Calculated properties

orthorhombic Ni6Pt6Y (Immm, orthorhombic)
functional: DFT-r2SCAN
DOS(EF) (with SOC): 0.87 per eV per atom
cohesion energy calculated with SO coupling: 5.13 eV per atom

Sc4Nb2Sn3N3 (C2/c)
functional: DFT-r2SCAN
DOS(EF) (with SOC): 0.37 per eV per atom